Simulation summary

WC predicts that CaO2 in C2/c (+1% uniaxial strain along [010]) has an energy relative to the unstrained cell of 0.471 meV/atom and a uniaxial stress, positive in tension of 1.290 GPa.